DFT results

Formula, Space group, System, Method, Remark, Result
monoclinic HfO2(-111) bearing 2.3 terminal OH and 2.3 bridging OH per nm² (hydroxylated), -, "reaction O-InMe2* + H2O → O-InMe(OH)* + CH4 (co-reactant's ligand exchange; following O-H* + InMe3 → O-InMe2* + CH4; the grafted In is bonded to one O and one OH of the surface), A_cell = 1.31 nm²", HSE06-D3(BJ)//r2SCAN+rVV10, -, "lowest unoccupied energy level of the product slab with respect to vacuum, without any gaseous by-product -1.34 eV"
rutile SnO2, P42/mnm, "Al on Sn's site next to N on O's site, charge -1, spin 1/2, about C2v symmetry, nucleus: Sn with 5 O at 2.07 to 2.09 Å and 1 N at 2.11 Å, 2.11 Å from the atom with the most spin, mean of 2 alike", HSE, -, integrated spin magnetization in the atom's Voronoi volume -0.005 electrons; site-projected net spin of s character (PAW sphere) -0.010 electrons; site-projected net spin of p character (PAW sphere) -0.008 electrons; atomic d spin population ρ_d (PAW sphere) 0.003 electrons; f-orbital spin population in the atom's PAW sphere 0.004 electrons
the reaction CHCHCHCHCHCHO* + O* → CHCHCCHCHCHO* + OH* on Rh(100), -, -, harmonic transition-state theory on rev-vdW-DF2, this method missed its lab check on barriers, "log10(k_f/s⁻¹) at 200 °C, per site at unit coverages -2.4; log10(k_f/s⁻¹) at 300 °C, per site at unit coverages 0.3; log10(k_f/s⁻¹) at 400 °C, per site at unit coverages 2.2; log10 of the site-normalized backward rate constant in s⁻¹ at unit coverages, 300 °C -1.5"
bixbyite In2O3, Ia-3, "Sn on In's site next to Zn on In's site, charge +1, spin 1/2, on the In site with 6 O at a mean 2.19 Å and the In site with 6 O at a mean 2.19 Å, about C1 symmetry, nucleus: Sn with 6 O at 2.06 to 2.14 Å, part of the defect, 5.67 Å from the atom with the most spin", PBEsol on HSE06 geometries, "a lower, rearranged state exists; the isotropic part lacks core polarization", isotropic component of the tin-119 hyperfine tensor 11.2 MHz; anisotropic part (A∥ − a)/2 of the ¹¹⁹Sn hyperfine interaction -0.01 MHz
"silicon dangling bond with three silicon neighbors after oxygen addition, close to the interface of HfSiO4 with Si(001)", -, 0.6 Å into the silicon from its lower (001) interface with HfSiO4 (interface 2), HSE, one site in one model; the defect moves or rebonds away from this site; this method missed its lab check, "Fermi contact coupling of 17O at the atom carrying the most spin, charge state 0 -18.8 MHz"
the transition state of the gas-phase protolysis SiBr4 + PH3 → PH2SiBr3 + HBr, -, singlet path, ωB97X-D3(BJ), -, r(H–Br) for the bond being formed 1.96 Å; Mayer's bond order for the nascent hydrogen-bromine bond 0.26
Σ5 (210)[001] symmetric tilt boundary in fcc Cu containing interstitial H, -, "0 K tensile test normal to the GB at fixed cross section, one H solute per 0.14 nm² of GB, bicrystal model with 30 sites, 3.6 Å smallest width and 12 Å GB spacing, elongation relative to the clean bicrystal, tension positive", r²SCAN, -, normal stress σ at a strain of 0% -2.3 GPa; normal stress σ at a strain of 3% 3.2 GPa; normal stress σ at a strain of 6% 7.7 GPa; normal stress σ at a strain of 9% 11.2 GPa; normal stress σ at a strain of 12% 14.0 GPa
pristine p(2×2)-reconstructed Ge(100) with buckled dimers, -, "surface Ge atom (bonded to H and 3 Ge; 0.5 Å below the adsorbate-free surface's top heavy atom) beside the adsorbed product of the step H2O → OH* + H* (H2O dissociates at a bond to H), areal coverage of 0.78 per square nanometer", r2SCAN on r2SCAN+rVV10 geometries, the product may have lower forms, "ground-state Bader charge of Ge 0.27 e; Bader charge on Ge in the core-hole state, including the charge of the hole -0.03 e"